DFT results

At the r2SCAN level, an O atom (bonded to 3 In and 1 Zn; 3.60 Å from the defect) at interstitial H (charge +1; as a hydroxyl; nearest metals In at 2.5 Å, In at 2.6 Å, In at 2.7 Å, In at 2.9 Å and In at 3.1 Å) in amorphous In-Ga-Zn-O (In:Ga:Zn = 10:1:1) (remark: not checked against measurements; a learned potential made the glass; includes a lasting rearrangement of the glass; without the cell's charged background, about 0.2 eV higher per unit of positive charge; with the core hole its sign may differ) shows an initial-state O 1s binding energy relative to the average for oxygen in the defect-free film of 0.53 eV and a change in the atom's initial-state O 1s binding energy on introducing the defect of 0.27 eV.
At the r2SCAN level, an O atom (bonded to 1 Ga and 3 Zn; 2.75 Å from the defect) at interstitial H (charge -1; as a hydroxyl; nearest metals Ga at 2.2 Å, Ga at 2.4 Å, Zn at 2.4 Å, Zn at 2.6 Å and Zn at 2.7 Å) in amorphous GaZnO_x (Ga/Zn = 1/1) (remark: not checked against measurements; a learned potential made the glass; metals trap two of the electrons, and in HSE06 such forms are almost never as stable as charge +1; includes a lasting rearrangement of the glass; without the cell's charged background, about 0.2 eV higher per unit of positive charge; with the core hole its sign may differ) shows an initial-state O 1s binding energy relative to the average for oxygen in the defect-free film of 0.09 eV and a change in the atom's initial-state O 1s binding energy on introducing the defect of -0.37 eV.
According to r2SCAN, an O atom (bonded to 2 In, 1 Ga and 1 Zn; 3.76 Å from the defect) at an O vacancy holding one H (charge +1; as H on metal; the missing O was bonded to 3 In and 1 Ga; nearest metals In at 1.9 Å, In at 2.2 Å, In at 2.6 Å, Ga at 2.7 Å and In at 3.8 Å) in amorphous In-Ga-Zn oxide (In:Ga:Zn = 3:2:1) (remark: not checked against measurements; a learned potential made the glass; without the cell's charged background, about 0.2 eV higher per unit of positive charge; with the core hole its sign may differ) has an initial-state O 1s binding energy relative to the average for oxygen in the defect-free film of 0.34 eV and a change in the atom's initial-state O 1s binding energy on introducing the defect of -0.05 eV.
According to r2SCAN, an O atom (bonded to 1 In, 1 Ga and 1 Zn; 3.90 Å from the defect) at interstitial H (charge -1; as H on metal; nearest metals In at 1.8 Å, Zn at 1.9 Å, Zn at 2.1 Å, Zn at 2.3 Å and In at 3.2 Å) in InGaZnO4 (amorphous, quench rate = 3 K/ps) (remark: not checked against measurements; a learned potential made the glass; usually not the lowest form at this charge; includes a lasting rearrangement of the glass; without the cell's charged background, about 0.2 eV higher per unit of positive charge; with the core hole its sign may differ) has an initial-state O 1s binding energy relative to the average for oxygen in the defect-free film of 0.26 eV and a change in the atom's initial-state O 1s binding energy on introducing the defect of 0.27 eV.
According to r2SCAN, an O atom (bonded to 2 Ga and 1 Zn; 2.22 Å from the defect) at an O vacancy (charge +2; the missing O was bonded to 2 Ga and 1 Zn; nearest metals Ga at 2.1 Å, Zn at 2.4 Å, Zn at 3.1 Å, Ga at 3.2 Å and Zn at 3.5 Å) in amorphous In-Ga-Zn-O (In:Ga:Zn = 1:1:2) (remark: not checked against measurements; a learned potential made the glass; without the cell's charged background, about 0.2 eV higher per unit of positive charge; with the core hole its sign may differ) has an initial-state O 1s binding energy relative to the average for oxygen in the defect-free film of 0.58 eV and a change in the atom's initial-state O 1s binding energy on introducing the defect of 0.10 eV.
At the r2SCAN level, an O atom (bonded to 1 In, 2 Ga and 1 Zn; 2.74 Å from the defect) at an O vacancy (charge +2; the missing O was bonded to 2 In and 1 Zn; nearest metals Zn at 2.1 Å, In at 2.2 Å, In at 2.3 Å, In at 3.3 Å and Zn at 3.5 Å) in amorphous In-Ga-Zn-O (In:Ga:Zn = 2:1:3) (remark: not checked against measurements; a learned potential made the glass; without the cell's charged background, about 0.2 eV higher per unit of positive charge; with the core hole its sign may differ) shows an initial-state O 1s binding energy relative to the average for oxygen in the defect-free film of 0.75 eV and a change in the atom's initial-state O 1s binding energy on introducing the defect of 0.30 eV.
According to r2SCAN, an O atom (bonded to 2 In, 1 Ga and 1 Zn; 2.43 Å from the defect) at an O vacancy holding one H (charge +1; as H on metal; the missing O was bonded to 1 Ga and 2 Zn; nearest metals Ga at 1.8 Å, Zn at 2.0 Å, Zn at 2.3 Å, Zn at 2.9 Å and Zn at 3.2 Å) in amorphous In-Ga-Zn oxide (In:Ga:Zn = 5:1:3) (remark: not checked against measurements; a learned potential made the glass; without the cell's charged background, about 0.2 eV higher per unit of positive charge; with the core hole its sign may differ) has an initial-state O 1s binding energy relative to the average for oxygen in the defect-free film of 0.34 eV and a change in the atom's initial-state O 1s binding energy on introducing the defect of 0.26 eV.
According to r2SCAN, an O atom (bonded to 3 Ga; 3.94 Å from the defect) at interstitial H (charge +1; as a hydroxyl; nearest metals Ga at 2.4 Å, Ga at 2.5 Å, In at 2.5 Å, Ga at 2.8 Å and Ga at 2.9 Å) in amorphous InGaO_x (In/Ga = 1/5) (remark: not checked against measurements; a learned potential made the glass; without the cell's charged background, about 0.2 eV higher per unit of positive charge; with the core hole its sign may differ) has an initial-state O 1s binding energy relative to the average for oxygen in the defect-free film of 0.78 eV and a change in the atom's initial-state O 1s binding energy on introducing the defect of 0.03 eV.
At the r2SCAN level, an O atom (bonded to 1 In, 1 Ga and 1 Zn; 2.32 Å from the defect) at an O vacancy (charge +2; the missing O was bonded to 2 Ga and 1 Zn; nearest metals Ga at 1.8 Å, Zn at 2.0 Å, Ga at 2.7 Å, Zn at 3.0 Å and Zn at 3.5 Å) in amorphous In-Ga-Zn-O (In:Ga:Zn = 1:3:6) (remark: not checked against measurements; a learned potential made the glass; includes a lasting rearrangement of the glass; without the cell's charged background, about 0.2 eV higher per unit of positive charge; with the core hole its sign may differ) shows an initial-state O 1s binding energy relative to the average for oxygen in the defect-free film of -0.02 eV and a change in the atom's initial-state O 1s binding energy on introducing the defect of 0.17 eV.
At the r2SCAN level, an O atom (bonded to 2 In and 2 Ga; 2.72 Å from the defect) at an O vacancy (charge 0; the missing O was bonded to 1 In and 2 Ga; nearest metals Ga at 1.7 Å, Ga at 1.7 Å, In at 2.5 Å, In at 2.9 Å and Ga at 3.2 Å) in amorphous In-Ga oxide (In:Ga = 1:1) (remark: not checked against measurements; a learned potential made the glass; with the core hole its sign may differ) shows an initial-state O 1s binding energy relative to the average for oxygen in the defect-free film of -0.21 eV and a change in the atom's initial-state O 1s binding energy on introducing the defect of -0.31 eV.
According to r2SCAN, an O atom (bonded to 4 In; 2.94 Å from the defect) at an O vacancy (charge +2; the missing O was bonded to 4 In; nearest metals In at 2.4 Å, In at 2.5 Å, In at 2.6 Å, In at 3.1 Å and In at 3.2 Å) in amorphous InGaO_x (In/Ga = 3/1) (remark: not checked against measurements; a learned potential made the glass; includes a lasting rearrangement of the glass; without the cell's charged background, about 0.2 eV higher per unit of positive charge; with the core hole its sign may differ) has an initial-state O 1s binding energy relative to the average for oxygen in the defect-free film of 0.16 eV and a change in the atom's initial-state O 1s binding energy on introducing the defect of 0.24 eV.
At the r2SCAN level, an O atom (bonded to 2 In and 2 Ga; 3.82 Å from the defect) at interstitial H (charge +1; as a hydroxyl; nearest metals In at 2.6 Å, In at 2.8 Å, In at 2.9 Å, In at 3.0 Å and Ga at 3.1 Å) in amorphous In-Ga-Zn-O (In:Ga:Zn = 2:2:1) (remark: not checked against measurements; a learned potential made the glass; without the cell's charged background, about 0.2 eV higher per unit of positive charge; with the core hole its sign may differ) shows an initial-state O 1s binding energy relative to the average for oxygen in the defect-free film of 0.97 eV and a change in the atom's initial-state O 1s binding energy on introducing the defect of -0.02 eV.